Simulation summary

Task: estimate the DFT (LDA) result for a (10-10) film of TaN (about 7 Å thick, with Ru for the outermost Ta).
Answer: mean density of states in a window of roughly ±0.2 eV centred on E$_{F}$ 0.422 states/eV per atom

Task: estimate the DFT (PBEsol) result for LaYSi in I4/mmm.
Answer: unit-cell parameter a 4.446 Å and lattice constant c 16.26 Å

Task: estimate the HSE06@PBE result for GeSiO$_{4}$ (100) in Cmmm (t$_{film}$ = 15.2 Å).
Answer: valence band maximum below the vacuum level 9.35 eV

Task: estimate the DFT (r2SCAN) result for a Cl substitutional on O (Cl$_\text{O}$) (3-fold site) in manganite (HMnO$_{2}$) (1 in every 16 substituted).
Answer: total magnetic moment per cell 1 Bohr magnetons and maximum site-projected spin moment 3.896 Bohr magnetons